HSE gives post-aragonite calcium carbonate (Pmmn, no. 59) a calculated bandgap of 6.28 eV.

PBEsol+DMFT gives Zr6NiIn2 (P-62m, no. 189) a calculated bandgap of 0.00 eV.

HSE predicts that Ni2Ga2Se5 (P-3m1, no. 164) has a calculated bandgap of 0.00 eV.

HSE gives scheelite strontium tungstate (I4_1/a, no. 88) (ε_[110] = -1.5%, uniaxial) a calculated bandgap of 6.07 eV.

r²SCAN gives ordered Ti1.5Zr0.5BiP (P-6m2, no. 187) (pressure: 10 GPa) a calculated bandgap of 0.00 eV.

HSE predicts that ordered Sc0.8Ga0.2N (I-4m2, no. 119) has a calculated bandgap of 3.39 eV.

HSE predicts that HfTa3 (Fm-3m, no. 225) has a calculated bandgap of 0.00 eV.

HSE gives AgAlGeS4 (I-4, no. 82) a calculated bandgap of 3.42 eV.

HSEsol predicts that Hf2NbB6 (P6/mmm, no. 191) has a calculated bandgap of 0.00 eV.

GW (G0W0 from PBE) gives Cs3Cl2Br (P-6m2, no. 187) (ε_[0001] = -0.8%, uniaxial) a calculated bandgap of 6.93 eV.

v2-sregTM gives V2AlB2 (Cmmm) a calculated bandgap of 0.00 eV.

HSE gives KNa2Au3AsP (P1, no. 1) a calculated bandgap of 0.59 eV.

rev-vdW-DF2 gives TaSn2PtS8 (P3m1, no. 156) (at the lattice parameters of TaSn2PtSe8) a calculated bandgap of 0.00 eV.

HSE predicts that Pb3ZrTiSnO9 (Cm, no. 8) has a calculated bandgap of 3.68 eV.

AM05 predicts that Pb3STeSe (C2/m, no. 12) ((100) in-plane biaxial strain of +1.2%) has a calculated bandgap of 0.38 eV.

HSEsol gives Mo4AlGeC2 (P-6m2, no. 187) ((10-10) in-plane biaxial strain of +2.4%) a calculated bandgap of 0.00 eV.

HLE16 gives InAl2As3 (Cm, no. 8) (Cm ordering) a calculated bandgap of 1.35 eV.

M06-SX gives ordered Hf0.5Zr0.5Si2C3 (Cm, no. 8) ((001) in-plane biaxial strain of +2%) a calculated bandgap of 1.37 eV.

rev-vdW-DF2 predicts that TiMo3Se6Te2 (Imm2) (+1.5% biaxial strain in the (010) plane) has a calculated bandgap of 0.00 eV.

HSE predicts that AlSbSe (Cm, no. 8) (at the lattice parameters of InSbSe) has a calculated bandgap of 1.62 eV.

GGA-PBEsol predicts that VWFe4 (F-43m, no. 216) has a calculated bandgap of 0.00 eV.

rev-vdW-DF2 predicts that ZrPtAl (P-62m, no. 189) has a calculated bandgap of 0.00 eV.

TM predicts that ordered SnPbSe0.5Te1.5 (Cmmm, no. 65) (pressure: 2 GPa) has a calculated bandgap of 0.00 eV.

HSE predicts that ZnInGaSe3Te (P1, no. 1) (+2.4% axial strain along [100] at fixed cross-section) has a calculated bandgap of 1.91 eV.